a-Ga-Zn-O (cation ratio Ga:Zn = 2:1), O atom (bonded to 2 Ga and 1 Zn; 2.94 Å from the defect) at interstitial H (charge -1; as H on metal; nearest metals Ga at 1.5 Å, Ga at 3.3 Å, Zn at 3.3 Å, Ga at 3.3 Å and Ga at 3.4 Å) | DFT-r2SCAN (remark: not checked against measurements; a learned potential made the glass; usually not the lowest form at this charge; includes a lasting rearrangement of the glass; without the cell's charged background, about 0.2 eV higher per unit of positive charge; with the core hole its sign may differ) | initial-state O 1s core-level binding energy shift relative to the O average in the defect-free film -0.30 eV | initial-state O 1s core-level binding energy shift relative to the same atom in the defect-free structure 0.02 eV
a-Ga-Zn-O (cation ratio Ga:Zn = 1:1), O atom (bonded to 1 Ga and 3 Zn; to 1 Ga and 2 Zn without the defect; 2.70 Å from the defect) at interstitial H (charge -1; as H on metal; nearest metals Zn at 1.6 Å, Zn at 1.8 Å, Ga at 2.9 Å, Zn at 3.2 Å and Zn at 3.3 Å) | DFT-r2SCAN (remark: not checked against measurements; a learned potential made the glass; usually not the lowest form at this charge; without the cell's charged background, about 0.2 eV higher per unit of positive charge; with the core hole its sign may differ) | initial-state O 1s core-level binding energy shift relative to the O average in the defect-free film 0.12 eV | initial-state O 1s core-level binding energy shift relative to the same atom in the defect-free structure 0.40 eV
a-In-Zn-O (cation ratio In:Zn = 5:1), O atom (bonded to 1 In and 3 Zn; 2.89 Å from the defect) at an O vacancy holding two H (charge +2; as one H on metal and a hydroxyl; the missing O was bonded to 2 In and 1 Zn; nearest metals Zn at 1.8 Å, In at 2.2 Å, In at 2.5 Å, In at 3.4 Å and In at 3.4 Å) | DFT-r2SCAN (remark: not checked against measurements; a learned potential made the glass; without the cell's charged background, about 0.2 eV higher per unit of positive charge; with the core hole its sign may differ) | initial-state O 1s core-level binding energy shift relative to the O average in the defect-free film 0.45 eV | initial-state O 1s core-level binding energy shift relative to the same atom in the defect-free structure 0.17 eV
In-Ga-Zn oxide (amorphous, 2:3:1 metal atomic ratio), O atom (bonded to 2 In and 1 Ga; to 1 In and 2 Ga without the defect; 2.04 Å from the defect) at an O vacancy (charge +2; the missing O was bonded to 4 In; nearest metals In at 2.0 Å, In at 2.3 Å, In at 2.3 Å, In at 2.4 Å and Ga at 3.8 Å) | DFT-r2SCAN (remark: not checked against measurements; a learned potential made the glass; includes a lasting rearrangement of the glass; without the cell's charged background, about 0.2 eV higher per unit of positive charge; with the core hole its sign may differ) | initial-state O 1s core-level binding energy shift relative to the O average in the defect-free film 0.33 eV | initial-state O 1s core-level binding energy shift relative to the same atom in the defect-free structure 0.07 eV